Q: What does r2SCAN meta-GGA give for an O atom (neighbours Ga at 1.91 Å (which has 4 O), Zn at 2.02 Å (4 O), In at 2.18 Å (4 O), In at 2.21 Å (5 O); 3.13 Å from the defect) at an O vacancy holding one H (charge 0; as H on metal; the missing O was bonded to 1 In, 1 Ga and 1 Zn; nearest metals In at 1.7 Å, Zn at 2.2 Å, Zn at 3.2 Å, In at 3.4 Å and Ga at 3.4 Å) in InGaZnO4 (amorphous, low density, 4.75 g/cm³) (remark: a learned potential made the glass; this form is never the stable one in HSE06)?
A: The s-like net spin within the atom's PAW radius is 0.007 electrons and the p-orbital spin population in the atom's PAW sphere is 0.055 electrons.